| compound | case | theory | remark | result |
|---|---|---|---|---|
| otherwise H-covered Ge(001) with a (2×1) reconstruction | reaction SnH2* → Sn* + H2(g) (elimination from an adsorbed fragment; the group's H leaves with one of its own H atoms) bridging neighbouring atoms of two dimers in one row (Ge and Ge), 2.56 nm² cell | HSE06-D3(BJ)//r²SCAN+rVV10 with a CCSD(T) cluster correction | not checked against measurements | energy of reaction to the separated products -0.05 eV; reaction energy with products still adsorbed 0.29 eV |
| the reaction CH3C(CH2)N* → CH2C(CH2)N* + H* on Al/Cu-terminated η2-CuAl(001) (axes b < c < a) | - | optB88-vdW//rev-vdW-DF2 | not checked against measurements | energy change of the surface reaction, each species adsorbed on its own 0.15 eV |
| Si28B6P4O75 model of BPSG with three B and two P for every 14 Si | reaction Si-O + HBr → Si-Br + H-O of one molecule with one Si-O bond, at one 1.61 Å bond picked as typical, with the attacked Si bonded to 4 O, and the leaving O to 2 Si at an angle of 150° to the bond | PBE0-D3(BJ) on r²SCAN+rVV10 geometries | the same calculation in r2SCAN+rVV10 missed its lab check on reaction energies; the glass is a bond-switching model | reaction energy relative to the gas-phase molecule and the pristine glass (negative = exothermic) 1.10 eV |
| reaction HI* → H* + I* on Ru(0001) precovered with 1.3 cod per nm² | 1.59 nm² cell, cod: 1,5-cyclooctadiene | RPBE//rev-vdW-DF2 | not checked against measurements | energy change of the surface reaction, each species adsorbed on its own -2.28 eV |